pseudomorphic Nb on Au(110); r2SCAN+rVV10 (remark: this method missed its lab check on wetting); energy per atom to add monolayer 1 from the unstrained bulk metal (negative if it wets) 1.03 eV; energy per atom to add monolayer 2 from the unstrained bulk metal 0.05 eV; energy per atom to add monolayer 3 from the unstrained bulk metal -0.03 eV; change in surface energy from the first monolayer, against the bulk metal 1.39 J/m²; binding energy per atom of the first monolayer against free atoms (positive if bound) 5.73 eV; energy per atom to bury the first monolayer under the substrate's top layer -1.11 eV
Re2Al (I4/mmm, No. 139), carbon displaced off-center from the aluminum lattice site; r2SCAN; relaxation volume (216-site supercell) -1.2 Å³; distance from the defect atom to the nearest Re atom 2.05 Å; displacement of the C defect atom from the center of its site 1.27 Å; Bader charge of the C defect atom -1.14 e
adsorbed cyclo-C(CH2CH3)CH2CH2CH2CH2CH2 on the (10-11) surface of ruthenium; RPBE//rev-vdW-DF2 (remark: the same calculation in rev-vdW-DF2 missed its lab check); formation energy (against CH4(g) and H2(g)) 7.67 eV
the reaction SiBr3Cl* → SiBr2Cl* + Br* on Si-terminated Mo3Si(110); harmonic transition-state theory on RPBE//rev-vdW-DF2 (remark: DFT didn't follow the whole path); log10 of the backward rate constant in s⁻¹ (300 °C, per site at unit coverages) -1.1; log10 of the reaction probability per collision from the gas (300 °C) -10.3